DFT results

compound	method	ΔE vs. initial structure [eV]
Si: silicon with 1 B and 2 Sb added, and 2 Si removed, structure b99924	PBEsol	-0.39